Q: What does PBEsol on rescaled r2SCAN geometries give for cleavage fracture on a (111) plane decorated with As_Si substitutional defects in cobalt disilicide (CoSi2) in Fm-3m (fluorite (C1) structure, 2.05 As atoms/nm², i.e. 1 per 4 primitive cells of the cleavage plane, no net charge in the cell, fracture between atomic planes separated by 1.53 Å, both surfaces terminated by Si) (remark: not checked against measurements)?
A: The change in the work of rigid separation from the pure host value, per arsenic atom is -1.31 eV, the maximum traction under rigid separation (estimated at the r2SCAN peak-traction opening) is 26.1 GPa and the relative change in cohesive strength vs. the pure crystal (estimated at the r2SCAN peak-stress separation) is -10.5 %.